Computed values

SiN2O7 (#1) by r2SCAN+rVV10 (remark: the magnetic order is undecided) -> net moment 0.0 μB per atom